First-principles data

When InCuSn in F-43m is calculated with PET-OMat-S (machine-learned potential), the bulk modulus K is 63 GPa.
We ran r2SCAN on CuIO2Sr2 in R-3m and found that its Hill shear modulus is 20.37 GPa, its modulus of elasticity (Hill average) is 53.83 GPa, its C11 is 84.17 GPa, its C12 is 39.40 GPa and its C13 is 29.87 GPa.
When wurtzite CdS in P6_3mc is calculated with HSE06, the calculated E_gap is 2.2 eV. Measurements on it find a band gap of 2.42 eV (hexagonal).
We ran HSE06 on zinc-blende AlAs in F-43m and found that its calculated minimum vertical band gap is 2.884 eV. Experiment gives it a smallest direct gap of 3.13 eV (Γ point).